Calculated properties

the H-terminated Ge(110) surface, one H atop each top Ge atom, after Br substitution of 2.2 H nm⁻² (periodic surface cell, 1.36 nm² in area) was studied in r2SCAN+rVV10 (remark: from a provisional projection), where its ⟨ICOHP⟩ of Br–Ge bonds, added Br bound to 1 Ge equals -5.27 eV and its mean Br-Ge bond order (ICOBI) for added Br bonded to 1 Ge equals 0.85.